Simulation summary

1. Ge(111), with one H on each top Ge atom, etch step (*Ge)GeBr3 → *GeBr + GeBr2(g) (GeBr2 leaving), 1.25 nm² cell: r2SCAN+rVV10 (remark: this method missed its lab check on desorption) reaction energy (to the separated products) 1.06 eV
2. amorphous Ga-Zn oxide (Ga:Zn = 5:1), O atom (bonded to 2 Ga and 1 Zn; 2.51 Å from the defect) at an O vacancy (charge +2; the missing O was bonded to 3 Ga; nearest metals Ga at 2.2 Å, Ga at 2.5 Å, Ga at 2.6 Å, Ga at 3.1 Å and Zn at 3.1 Å): LAK on r2SCAN geometries (remark: such values missed their lab check; a learned potential made the glass) quadrupole coupling C_Q of ¹⁷O 6.31 MHz
3. m-ZrO₂, tantalum-on-zirconium substitution next to a chlorine-on-oxygen substitution (Ta_{Zr}–Cl_{O}), S = 1/2 center of charge -1 and roughly C1 symmetry, on the O site coordinated by 3 Zr at 2.09 Å on average: r2SCAN on HSE06 geometries (remark: this charge is never the stable one) net spin on all the Cl atoms 0.03 electrons, net spin on all the O atoms 0.23 electrons, net spin on all the Ta atoms 0.67 electrons, net spin on all the Zr atoms 0.07 electrons
4. reaction AlH(N(CH3)3)* → Al(N(CH3)3)* + H* on Al/Cu-terminated η2-CuAl(001) (axes b < c < a): harmonic transition-state theory on rev-vdW-DF2 (remark: this method missed its lab check on barriers) log10 of the forward rate constant in s⁻¹ (200 °C) 6.8, log10 of the forward rate constant in s⁻¹ (300 °C) 7.9, log10 of the forward rate constant in s⁻¹ (400 °C) 8.7, log10 of the backward rate constant in s⁻¹ (300 °C, per site at unit coverages) 9.0
5. Sn/Rh(100), single adatom at a close-packed step: transition-state theory on r2SCAN+rVV10 with PBEsol's prefactor (remark: this method missed its lab check on barriers; the program warned about an electronic state; the slab's magnetism may be an artefact) rate per path of hopping on the terrace (25 °C) 0.45 s⁻¹, rate per path of hopping on the terrace (100 °C) 170 s⁻¹, rate per path of hopping on the terrace (250 °C) 140000 s⁻¹, rate per path of hopping on the terrace (400 °C) 6e+06 s⁻¹
6. amorphous In-Ga-Zn oxide (In:Ga:Zn = 1:1:4), O atom (bonded to 1 In and 3 Zn; 2.86 Å from the defect) at an O vacancy holding one H (charge +1; as H on metal; the missing O was bonded to 1 In and 3 Zn; nearest metals Zn at 1.8 Å, Zn at 1.8 Å, Zn at 2.0 Å, In at 2.4 Å and Ga at 3.6 Å): HSE06 on r2SCAN geometries (remark: such values missed their lab check; a learned potential made the glass) quadrupole coupling C_Q of ¹⁷O -1.82 MHz
7. reaction N₂O* → NO* + N* on Ru(0001) precovered with 2.9 TMM per nm², 1.02 nm² cell, tmm: trimethylenemethane: harmonic transition-state theory on r2SCAN+rVV10//rev-vdW-DF2 (remark: the same calculation in rev-vdW-DF2 missed its lab check on clean surfaces' barriers) log10 of the forward rate constant in s⁻¹ (200 °C) 10.4, log10 of the forward rate constant in s⁻¹ (300 °C) 10.9, log10 of the forward rate constant in s⁻¹ (400 °C) 11.2, log10 of the backward rate constant in s⁻¹ (300 °C, per site at unit coverages) -7.4, log10 of the reaction probability per collision from the gas (300 °C, if the layer doesn't block it) 0.0
8. (OH + H)/Si₀.₅Ge₀.₅(100) (Si–OH and Ge–H on each dimer, alternate sides of the row), N atom (in C8H25HfN4; bonded to 2 C and Hf; one of 3 alike) of reacted Hf(NMe2)4 (turned into C8H25HfN4 (with H from the slab, on O)), adsorption density 0.82 nm⁻²: HSE06 ΔSCF on r2SCAN+rVV10 geometries (remark: not checked against measurements; one random arrangement of the alloy; other products may be lower) core-level N 1s binding-energy shift (relative to N bonded to 2 C and Hf in gaseous Hf(NMe2)4) -0.87 eV